DFT results

Q: What does scalar-relativistic Hartree-Fock give for an isolated pair of neutral Cd and Ba atoms (lowest electronic state found, classical scattering by the repulsive part of the potential, by centre-of-mass energy) (remark: not checked against measurements)?
A: The momentum-transfer cross section (at 100 eV) is 5.78 Å², the momentum-transfer cross section (at 300 eV) is 3.67 Å², the momentum-transfer cross section (at 1000 eV) is 2.10 Å² and the momentum-transfer cross section (at 3000 eV) is 1.12 Å².